Simulation summary

r2SCAN predicts that ZrRhAs [#216] has a bulk modulus K of 160 GPa.
r²SCAN+U+rVV10 predicts that Cu8V7ReO32 [#8] (remark: the magnetic order is undecided) has a net magnetic moment μ of 0.04 μB per atom.
r2SCAN gives CdSnAsP [#9] an electronic part of the relative permittivity at the r²SCAN level of 12.30.
r²SCAN+rVV10 gives AgSbS [#62] a formation energy of -0.10 eV atom⁻¹.
r2SCAN gives KBaAu2Sb2 [#164] a calculated electronic band gap of 0.00 eV.
r2SCAN predicts that SrScPt [P4/nmm] has a volume per atom of 27.1 Å³/atom.
r2SCAN gives BaZnAsF [#129] a crystallographic density Dx of 5.75 g/cm^3, a formation energy with respect to competing phases of -25 meV per atom and a cohesive energy of the solid of 3.92 eV atom⁻¹.
r2SCAN gives a SrCuScTe3(001) slab [#63] a γ_surf of 0.41 J m⁻².